Computed values

GGA-PBEsol predicts that trigonal calcium magnesium arsenide (CaMg₂As₂) in No. 164 (+1.6% biaxial strain in (0001), no Poisson relaxation) has a strain energy Es of 4.933 meV per atom and an average in-plane stress (tensile positive) of 2.122 GPa.
HSE gives tetragonal ZrGeO₄ in No. 119 a calculated lowest direct bandgap of 4.800 eV.